Calculated properties

crystal & space group & functional & mean imaginary part of the interband dielectric function from 800 to 2500 nm \\
\hline
YZrAs$_2$ & R$\bar{3}$m & r²SCAN & 7.5 \\